Calculated properties

Task: estimate the HSE06 on r2SCAN geometries result for an In atom (bonded to 6 O; 3.75 Å from the defect) at an O vacancy (charge +2; the missing O was bonded to 3 In and 1 Ga; nearest metals In at 2.2 Å, In at 2.4 Å, Ga at 2.6 Å, In at 2.8 Å and In at 3.8 Å) in amorphous In-Ga-Zn oxide (In:Ga:Zn = 4:1:1) (remark: such values missed their lab check, which had only other elements; a learned potential made the glass).
Answer: quadrupole coupling C_Q of ¹¹⁵In 278 MHz

Task: estimate the transition-state theory on r2SCAN+rVV10 result for the etch step (*O)3SiCl + HF(g) + HF(g) → (*O)3SiF + HCl(g) + HF(g) (HF replacing Cl, with a second HF as the proton's relay) on α-cristobalite SiO$_2$(101) slab terminated with Cl at an areal density of 4.9 nm⁻² (computational cell spanning 1.63 nm² in the surface plane) (remark: this method missed its lab check on barriers).
Answer: log10 of the rate constant of crossing the barrier in s⁻¹ (from the adsorbed state, 25 °C) -6.2, log10 of the rate constant of crossing the barrier in s⁻¹ (from the adsorbed state, 250 °C) 1.1 and log10 of the rate constant of crossing the barrier in s⁻¹ (from the adsorbed state, 600 °C) 4.9

Task: estimate the HSE06 on r2SCAN geometries result for an O vacancy (charge +1; the missing O was bonded to 1 In and 2 Zn; nearest metals In at 1.7 Å, Zn at 2.1 Å, Zn at 2.7 Å, In at 3.6 Å and In at 3.6 Å) in non-crystalline In-Zn oxide of metal composition In:Zn = 5:1 (remark: not checked against measurements; a learned potential made the glass; this form is never the stable one in HSE06).
Answer: standard deviation of the whole ESR pattern from In, Ga and H hyperfine splittings 373.7 mT, standard deviation of the whole ESR pattern from In, Ga and H hyperfine splittings (without the nucleus that adds most) 12.6 mT and participation ratio of the spin (as a share of a cell of about 170 atoms) 0.031

Task: estimate the r2SCAN result for polar orthorhombic (Pca21) ZrO2 with Y on 6.25% of the cation sites and compensating vacancies on 1.56% of the O sites ((111) film at -1% biaxial strain, one quasi-random Zr30Y2O63 cell) (remark: not checked against measurements).
Answer: theoretical band gap (counting any defect levels) 3.78 eV

Task: estimate the r2SCAN-D4//ωB97X-D3(BJ) result for the gas-phase dissociative electron attachment e⁻ + Hdmap → (CH3)2NCH2CHCH3⁻ + OH (parent molecule: 1-dimethylamino-2-propanol) (remark: not checked against measurements).
Answer: thermochemical threshold energy at 0 K 3.86 eV

Q: What does LDA give for a (001)-oriented TiO$_2$/SiO$_2$ superlattice in the rutile structure (sublayers of 5 and 1 cation planes, stress-free C2/m structure, axes as in undistorted rutile, ordered a ≤ b) (remark: not checked against measurements)?
A: The lattice constant a is 4.487 Å, the lattice constant b is 4.487 Å, the lattice constant c is 2.887 Å, the volume per formula unit is 29.07 Å³ and the largest deviation of a cell angle from 90° is 0.1 degrees.

Task: estimate the PBEsol + Boltzmann transport with electron-phonon scattering result for LiIrAl2 (Fm-3m) (remark: the same calculation in r2SCAN missed its lab check).
Answer: phonon-limited resistivity at 295 K 9.45 μΩ cm and electron mean free path at 295 K, as ρλ over the phonon-limited resistivity 8.91 nm

Q: What does r2SCAN-D4//ωB97X-D3(BJ) give for the gas-phase dissociation TiCl2(NEt2) → TiCl(NEt2) + Cl (remark: not checked against measurements)?
A: The bond dissociation energy at 0 K is 4.91 eV.

Task: estimate the PBEsol on HSE06 geometries result for a carbon–silicon divacancy in 3C-SiC (F$\bar{4}$3m, cubic) (3C polytype, charge +1, spin 3/2, about C3v symmetry, nucleus: Si with 4 C at 1.84 to 1.89 Å, 1.84 Å from the atom with the most spin, mean of 6 alike) (remark: a state with opposed spins is lower; not HSE06's ground state; the isotropic part lacks core polarization).
Answer: isotropic ²⁹Si hyperfine coupling a 8.19 MHz and axial ²⁹Si hyperfine coupling b (A∥ = a + 2b) 0.13 MHz

Task: estimate the r2SCAN+rVV10 result for a free-standing (011) slab of polar orthorhombic (Pca21) ZrO$_2$ with 8 cation layers (polar direction [001], 1×2 periodicity, adsorbed F⁻ (positive face) and F substituting for lattice O (negative face), each at 3 per 76 Å² cell) (remark: not checked against measurements; it may have no barrier to the lower form; only metastable; the k-mesh can miss a band edge).
Answer: electron affinity (from the bulk band edge, polarization's positive face) 3.08 eV and electron affinity (from the bulk band edge, polarization's negative face) 2.65 eV

Q: What does transition-state theory on optB88-vdW//r2SCAN+rVV10 give for the reaction SiMe3Cl → C3H8ClSi* + H* (by C-H scission, with the H going to the surface's N; SiMe3Cl = chlorotrimethylsilane) on bare (100) face of TiN (1.16 nm² supercell, gas pressure 10 Pa) (remark: r2SCAN+rVV10 missed its lab check on sticking probabilities; its electronic state is in doubt; with estimated vibrations)?
A: The log10 of the rate constant of the reaction from the adsorbed state in s⁻¹ (250 °C) is 2.0.

Q: What does PBE0-D3(BJ)//ωB97X-D3(BJ) give for the gas-phase dissociative electron attachment e⁻ + MeCpH → C6H7⁻ (SMILES [CH2]C1=CC=CC1) + H (parent molecule: 1-methylcyclopentadiene) (remark: not checked against measurements)?
A: The thermochemical threshold energy at 0 K is 2.82 eV.

Q: What does r2SCAN ΔSCF give for an N atom (bonded to 4 Ti at 1.98 to 2.07 Å; 2.2 Å from the defect's centre; in the electrode's outer plane) at a Ti vacancy (in the electrode's outer plane) in a stack of amorphous HfO2 between TiN(001) electrodes with 5.2 more O per nm² (remark: atoms' shifts narrowly missed their lab check; one small model of the interface; the stack has a lower, rebuilt form; atoms move off their sites)?
A: The core-level N 1s binding-energy shift (relative to the same atom without the defect) is -0.49 eV.

Task: estimate the rev-vdW-DF2 result for an adsorbed layer of SiH$_3$ on Si-terminated CoSi$_2$(111) (1.12 nm² of surface per periodic cell).
Answer: work function (6.3 per nm²) 4.48 eV, mean Bader charge per adsorbate (6.3 per nm²) -0.11 e, work function (7.2 per nm²) 4.22 eV, mean Bader charge per adsorbate (7.2 per nm²) -0.15 e, work function (8.1 per nm²) 4.08 eV and mean Bader charge per adsorbate (8.1 per nm²) -0.14 e

Task: estimate the PBE0-D3(BJ) on r2SCAN+rVV10 geometries result for the reaction Si-N + NH3 → Si-NH2 + H-N of one molecule with one Si-N bond in amorphous hydrogenated silicon carbonitride (a-SiCN:H) containing 39 at.% hydrogen (Si$_{36}$N$_{22}$C$_{28}$H$_{54}$ model) (one site selected as typical, initial bond length 1.72 Å, attacked Si linked to 2 N and 2 C, leaving-group N to 3 Si at 113° and 121° to the bond being broken) (remark: the glass is a bond-switching model; the attacked bond doesn't fully break; a higher saddle may lie on the way).
Answer: theoretical gap of the cell at Γ (at the transition state) 5.38 eV

Q: What does PBEsol ΔSCF on HSE06 geometries give for a Hf atom (bonded to 6 O at 2.04 to 2.24 Å; 2.3 Å from the defect's centre; 3.7 Å into the amorphous HfO2 from the interface) at an O vacancy (charge +1; spin moment 1 μB; 4.1 Å into the amorphous HfO2 from the interface) in a stack of non-crystalline HfO$_2$ layer over a non-crystalline Al$_2$O$_3$ underlayer (remark: atoms' shifts narrowly missed their lab check; one small model of the interface; the mean of any spin-split line; includes a wider rearrangement of the stack; includes a move of the unpaired electrons, which photoemission may not show; the frozen core made Hf's shifts 21% too large in test molecules)?
A: The core-level Hf 4f binding-energy shift (relative to the mean line inside the amorphous HfO2 without the defect) is -0.43 eV.